First-principles data

Ni<sub>2</sub>In<sub>3</sub> (space group P-3m1) (at a pressure of 9 GPa) was studied in r²SCAN, where its electronic density of states near the Fermi level (within about 0.2 eV) equals 0.283 states/eV per atom.